| formula | symmetry | system | theory | remark | result |
|---|---|---|---|---|---|
| BiB3O6 | Pca21 | Be on B's site, site 4a at 0.0 0.82 0.08 | r2SCAN with HSE06 band edges | further charges may be stable | zero-phonon transition energy for electron capture by the q = 0 defect 4.37 eV; lattice relaxation energy for electron capture by the 0 charge state 1.20 eV; mean energy of the phonons coupled to electron capture by a center of charge 0 92 meV; classical electron capture barrier ΔE_b (initial charge 0) 2.10 eV; emission maximum assuming radiative electron capture by a center of charge 0 3.17 eV; emission FWHM at 300 K for electron capture in charge state 0 0.81 eV |
| Li4InAsO6 | C2 | Li on In's site | r2SCAN with HSE06 band edges | - | zero-phonon transition energy for electron capture by the q = -1 defect 2.97 eV; lattice relaxation energy for electron capture by the -1 charge state 1.48 eV; mean energy of the phonons coupled to electron capture by a center of charge -1 67 meV; Huang–Rhys factor S (lower bound, electron capture, q = -1) 22.3; classical electron capture barrier ΔE_b (initial charge -1) 0.37 eV; emission maximum assuming radiative electron capture by a center of charge -1 1.48 eV |